{"compound": "orthorhombic Sr2Rh3", "space_group": "Cmce", "method": "DFT (r2SCAN)", "formation energy [eV per atom]": -0.26}